Simulation summary

Ga2Hf5N3 (R-3m), neutral Ga on the N site (site 1 of 2), 40-atom cell, from the pure elements by r²SCAN+SOC (remark: doubtful: it includes the strain energy of another functional's geometry) => E_form 6.5 eV
Mo4SSe2Te5 (Cm), neutral Mo monovacancy (site 1 of 4), 24-atom cell, from the pure elements by rVV10 => E_form 2.7 eV
Ba2ScZrO6 (Fm-3m), neutral Ba interstitial, 30-atom cell, from the pure elements by SOGGA (remark: doubtful: it includes the strain energy of another functional's geometry) => E_form 1.3 eV
VTaN (P3m1), neutral N interstitial, 27-atom cell, from the pure elements by DFT (r2SCAN) => E_form -1.0 eV
Rh4SrSi3 (P4/mmm), neutral Si on the Rh site, 32-atom cell, from the pure elements by r²SCAN+D3(BJ)+SOC (remark: doubtful: it includes the strain energy of another functional's geometry) => E_form 1.5 eV
Zn2CuBa (R-3m), neutral C interstitial, 32-atom cell, from the pure elements by MACE-MPA-0 (machine-learned potential) => E_form 2.0 eV
Y8As4PSe3 (R-3m), neutral Se on the As site (site 2 of 2), 32-atom cell, from the pure elements by r²SCAN+D3(BJ)-ATM => E_form -0.4 eV
Ca4Sb2S (I-42d), neutral S vacancy, 28-atom cell, from the pure elements by AM05 (remark: doubtful: it includes the strain energy of another functional's geometry) => E_form 4.5 eV
InZnCaBa (F-43m), neutral Ba on the Ca site, 32-atom cell, from the pure elements by SOGGA (remark: doubtful: it includes the strain energy of another functional's geometry) => E_form 0.0 eV
Sn2ZrO6 (P-31m), neutral O monovacancy, 27-atom cell, from the pure elements by DFT (r2SCAN) => E_form 4.4 eV
BaSr (P63/mmc), neutral Sr-on-Ba antisite, 36-atom cell, Ba-rich by DFT (LDA) (remark: doubtful: it includes the strain energy of another functional's geometry) => E_form -0.5 eV
TiTe (P4/nmm), neutral Ti monovacancy, 32-atom cell, Te-rich by HSE06+D3(BJ) (remark: doubtful: it includes the strain energy of another functional's geometry) => E_form -0.2 eV
SrRhGeSi2 (I4mm), neutral Ge vacancy, 25-atom cell, from the pure elements by hybrid DFT (HSE06) (remark: doubtful: it includes the strain energy of another functional's geometry) => E_form 1.5 eV
Sr3PdSn3Bi2 (P31m), neutral Sr vacancy, 27-atom cell, from the pure elements by DFT-PBEsol (remark: doubtful) => E_form 2.5 eV
Hf4RhAu (P4/mmm), neutral Rh vacancy, 24-atom cell, from the pure elements by DFT (r2SCAN) => E_form 2.6 eV
TiSiO4 (P-421m), neutral O interstitial, 48-atom cell, from the pure elements by MACE-MPA-0 (machine-learned potential) => E_form 2.5 eV
AlIn5P5As (Pm), neutral In monovacancy (site 1 of 5), 24-atom cell, from the pure elements by hybrid DFT (HSE06) (remark: doubtful: it includes the strain energy of another functional's geometry) => E_form 3.9 eV
Ga6P2AsSb3 (P1), neutral Ga monovacancy (site 1 of 6), 24-atom cell, from the pure elements by PET-MAD-S 1.6 (machine-learned potential) => E_form 3.1 eV
MnTi2Ba3O9 (P-3m1), neutral Li interstitial, 45-atom cell, from the pure elements by AM05 (remark: doubtful: it includes the strain energy of another functional's geometry) => E_form 0.3 eV
Si2GeSn (P-3m1), neutral Si monovacancy (next to 3 Ge and 1 Si), 32-atom cell, from the pure elements by DFT (LDA) (remark: doubtful: it includes the strain energy of another functional's geometry) => E_form 2.6 eV
GaNi4La2Si3 (P-4m2), neutral Si monovacancy (4-fold site), 30-atom cell, from the pure elements by hybrid DFT (HSE06) (remark: doubtful: it includes the strain energy of another functional's geometry) => E_form 2.7 eV
Ni2CoTiSi2 (P21/m), neutral Ti on the Si site (7-fold site), 24-atom cell, from the pure elements by DFT-PBEsol => E_form 1.4 eV
AgAu2Ba8P (P2/m), neutral Au monovacancy, 24-atom cell, from the pure elements by hybrid DFT (HSE06) (remark: doubtful: it includes the strain energy of another functional's geometry) => E_form 1.5 eV
ZnPtBa (P63/mmc), neutral Pt monovacancy, 24-atom cell, from the pure elements by r²SCAN+SOC => E_form 1.9 eV